First-principles data

When Nb2W2CN3 [Pmm2] is calculated with GGA-PBEsol (remark: without LO-TO splitting), the ω_max(Γ) is 639 cm⁻¹.

When SrAg5 [F-43m] (on the lattice of LaAg5) is calculated with SCAN, the N(E) within ~0.2 eV of EF is 0.464 states/eV per atom.